{"compound": "RbKAgP", "space_group": "P21/m", "method": "N12", "G_VRH [GPa]": 9.68, "modulus of elasticity (Hill average) [GPa]": 25.22, "isotropic Poisson ratio (VRH)": 0.303, "polycrystalline longitudinal sound velocity [km/s]": 3.026, "transverse acoustic velocity vT in polycrystalline form [km/s]": 1.609, "Debye temperature (elastic) [K]": 173.7}
{"compound": "AlRu2Nb", "space_group": "Fm-3m, no. 225", "system": "+0.5% uniaxial deformation along [111]", "method": "GGA-PBEsol", "N(E) within ~0.2 eV of EF [states/eV per atom]": 0.081, "strain energy Es [meV atom⁻¹]": 0.331, "axial stress under uniaxial loading (tensile positive) [GPa]": 1.499}
{"compound": "Ca2NI", "space_group": "P63/mmc", "system": "at 1.5 GPa", "method": "r2SCAN meta-GGA", "remark": "without LO-TO splitting", "highest Γ-point phonon frequency [cm-1]": 480}
{"compound": "LaSc2In2Ga", "space_group": "I4/mmm", "method": "vdW-DF-cx", "N(E) within ~0.4 eV of EF [states/eV per atom]": 0.719}